Simulation summary

Compound  Symmetry  Case  Method  N(E) within ~0.4 eV of E_F [states/eV per atom]
Au₃Be₄Cd  R3  Be-site Zn (13-fold site), x_Zn = 25%  PBE+D3(BJ)  0.210
La2C3  I-43d  neutral La vacancy, 40-atom cell  r²SCAN  0.457